{"compound": "Sr2NbRuO6", "space_group": "P4/mbm", "method": "DFT-PBEsol", "total magnetic moment per atom [Bohr magnetons per atom]": 0.11}
{"compound": "half-Heusler IrMnSb", "space_group": "F-43m", "system": "+2.25% biaxial strain in the (111) plane, other dimensions held", "method": "DFT-PBEsol", "density of states within about 0.2 eV of the Fermi energy [states/eV per atom]": 0.527, "average Fermi velocity [10⁵ m/s]": 3.993, "spin polarisation of the electronic states near the Fermi level [%]": 40.00, "highest spin moment of any atom [Bohr magnetons]": 3.326, "total energy per atom referenced to zero strain [meV per atom]": 18.93, "average in-plane normal stress (+ tensile, − compressive) [GPa]": 6.893}
{"compound": "GeTe", "space_group": "P6₃mc", "method": "GW (G0W0@PBE)", "calculated smallest direct gap [eV]": 1.387}
{"compound": "Au4Ga4Se6TeS", "space_group": "Amm2", "method": "PET-MAD-S 1.6 (machine-learned potential)", "softest optical mode frequency at q = 0 (negative if unstable) [cm-1]": -34.07}